1. Si dangling bond (backed by two Si and one O) with added S near the interface of SiO2 on Si0.75Ge0.25(001) strained to Si, 0.8 Å into the Si0.75Ge0.25 from interface 2: HISS (remark: one site in one model; the site was built around H, so may be tight; a lower structure may be missing; the passivant also bonds to other atoms; not checked against measurements) passivation reaction energy (negative if exothermic) exchanging atoms with orthorhombic S8 (Fermi level at mid-gap of Si0.75Ge0.25) -0.16 eV, passivation reaction energy (negative if exothermic) from H2S, releasing H2 (Fermi level at mid-gap of Si0.75Ge0.25) 0.33 eV